formula	space group	case	functional	result
YScAlInN4	Pmm2	-	GGA-PBE	average high-frequency dielectric constant 8.440; polarization-averaged long-wavelength refractive index 2.905
ordered AgBr$_{0.25}$Cl$_{0.75}$	Pm$\bar{3}$m, No. 221	-	GGA-PBE	density ρ 5.630 g cm⁻³; average nearest-neighbor distance 2.835 Å; lattice parameter a 5.669 Å; mean bond length at the Br site for 6-fold coordination 2.835 Å; mean bond length at the Cl site for 6-fold coordination 2.835 Å
Sn$_3$CdZn$_2$O$_6$	Cm, No. 8	-	GGA-PBEsol	density ρ 5.730 g cm⁻³; average nearest-neighbor distance 2.094 Å; lattice parameter a 14.21 Å; cell parameter along the b axis 5.435 Å; lattice parameter c 5.283 Å; β (conventional cell) 99.04 degrees
ordered Mg$_{0.5}$Cd$_{0.5}$SnO$_3$	R3, No. 146	substitutional In impurity at the Sn site (In$_{Sn}$) (site 1 of 2), 1 in 8	GGA-PBEsol	substitution energy E$_{sub}$ 2.40 eV